| Formula | System | Functional | Remark | ²⁹Si isotropic hyperfine coupling constant [MHz] | b(²⁹Si) (A∥ = a + 2b) [MHz] |
|---|---|---|---|---|---|
| Si-I | B on a lattice site paired with Zn on a lattice site (BSi–ZnSi), charge 0, spin 1/2, about Cs symmetry, nucleus: Si with 4 Si at 2.36 to 2.37 Å, 3.81 Å from the atom with the most spin, mean of 2 alike, the lower in isotropic coupling's size of 2 such | HSE | the ground state is unsure; probably depends on the cell's size; the isotropic part lacks core polarization | -6.34 | -3.08 |